NaTbS2 (space group R-3m) by PBEsol+SOC => largest local magnetic moment (spin contribution) 5.712 μ_B, maximum absolute local orbital moment 1.313 μ_B
L12 CrPt3 by PBEsol+DMFT => largest persistent d-electron local moment in the paramagnet 3.361 μ_B, largest instantaneous d-electron local moment 3.643 μ_B